Calculated properties

When thermally activated atomic layer deposition of Ru on Ru(0001) by alternating exposure to Ru(C5H4CH3)2 and then H2O (doses: 10 Pa for 2 s then 100 Pa for 10 s, with 5 s purges) is calculated with a mean-field microkinetic model on optB88-vdW//rev-vdW-DF2 (worse than guessing on published processes) (remark: this model missed its lab check; the model has no sink for the precursor's carbon, so any that stays limits growth; no growth of Ru, with solid C favoured; that may be false, as this functional puts deposition too far uphill), the net Ru gain per ALD cycle at a substrate temperature of 100 °C is 0.00 atoms/nm² and the net Ru gain per ALD cycle at a substrate temperature of 200 °C is 0.00 atoms/nm².